DFT results

AlInPt5 in P4/mmm by DFT-r2SCAN => enthalpy of formation -0.54 eV/atom
TiPbBa2O6 in Fm-3m by r2SCAN+rVV10 => incompressibility 156 GPa